Task: estimate the RPBE result for Sc-site Ca (CaSc) in cubic Y3ScCu4 (space group Im-3m, No. 229) (1 in 4).
Answer: density of states within about 0.4 eV of the Fermi energy 0.748 states/eV per atom

Q: What does LDA give for rhombohedral CrAl3O6 (space group R3, No. 146)?
A: The computed width of the largest electronic gap close to E_F is 2.092 eV and the computed E_LUMO − E_HOMO is 2.092 eV.

Task: estimate the PBEsol result for tetragonal Sr2ZrTiO6 (space group I4/m, No. 87) (remark: doubtful: the cell and its end members may not have kept one structure).
Answer: excess enthalpy over a mechanical mixture of I4/mcm SrTiO3 and I4/mcm SrZrO3 8.320 meV per atom

Task: estimate the MACE-MPA-0 (machine-learned potential) result for P-site S (SP) (next to 2 B) in tetragonal GaB2P3 (space group I-4m2, No. 119) (1 in 15).
Answer: substitution energy E_sub 0.20 eV

Q: What does r2SCAN give for a 2D form of WTiTe4?
A: The work function φ is 5.00 eV.

Q: What does PBE give for tetragonal Sr3CaHg2Sn2 (space group P-4m2, No. 115) (remark: doubtful: the gap is so narrow that the bands may be inverted)?
A: The electron effective mass is 0.13 m₀.

Q: What does PET-OMat-S (machine-learned potential) give for tetragonal Cs2Na2PBr (space group P4mm, No. 99)?
A: The G_Hill is 6.28 GPa, the VRH-averaged elastic modulus E is 15.95 GPa, the C11 is 27.85 GPa, the C12 is 2.39 GPa, the C13 is 8.48 GPa and the C33 is 13.15 GPa.

Experimentally, KHF2 (I4/mcm) has a = 5.67, c = 6.81 Å (tetragonal).
Q: What does PBEsol give for tetragonal potassium hydrogen fluoride?
A: The cell length a is 5.616 angstrom and the unit-cell parameter c is 6.733 angstrom.

Q: What does PBEsol give for tetragonal BaZnAsF (space group P4/nmm, No. 129)?
A: The V/N is 20.9 Å3/atom.

Task: estimate the PBE result for a (111) slab of cubic indium metal (In) (space group Im-3m, No. 229) (6.6 Å film) (remark: doubtful).
Answer: density of states within about 0.2 eV of the Fermi energy 0.560 states/eV per atom

Q: What does PBE give for the (110) surface of FeAl (space group Pm-3m) (8.1 Å film)?
A: The density of states within about 0.2 eV of the Fermi energy is 0.950 states/eV per atom, the degree of spin polarisation around E_F is -56.36 % and the largest atomic spin magnetic moment is 2.100 μ_B.

Task: estimate the optB88-vdW result for monoclinic Na2TaNbO6 (space group C2, No. 5).
Answer: formation energy -2.82 eV atom⁻¹

Q: What does PBEsol give for Nb2WVO8 (space group Cmm2) (remark: not the ground state)?
A: The cell length a is 6.729 angstrom, the unit-cell parameter b is 6.820 angstrom, the unit-cell parameter c is 5.779 angstrom, the density ρ is 6.870 g/cc, the avg. NN distance r_NN is 1.965 angstrom and the smallest interatomic separation is 1.904 angstrom.

Task: estimate the PBE result for orthorhombic Rh2GeSi (space group Pmn21, No. 31).
Answer: computed bandgap energy 0.00 eV

Q: What does HSE06 give for a 2D form of 1T-hafnium(IV) selenide (2 layers)?
A: The E_vac − E_CBM is 4.85 eV.

Q: What does MACE-MPA-0 (machine-learned potential) give for orthorhombic In4GaSb5 (space group Imm2, No. 44)?
A: The frequency of the lowest Γ-point optical mode (negative values denote imaginary frequencies) is 36.47 cm-1.